We ran PBEsol on Sr4Zn8SnGeSi6 [I-42m] and found that its D(E) averaged from about 0.4 eV below to about 0.4 eV above E_F is 0.184 states/eV per atom. We ran SevenNet-l3i5+D3(BJ) (machine-learned potential) on cubic NbHfBaNaO6 [F-43m, #216] and found that its Voigt–Reuss–Hill shear modulus is 96.31 GPa, its E_Hill is 243.7 GPa, its c11 is 352.6 GPa, its c12 is 83.08 GPa, its c44 is 76.72 GPa and its Voigt-Reuss-Hill Poisson ratio ν_VRH is 0.265.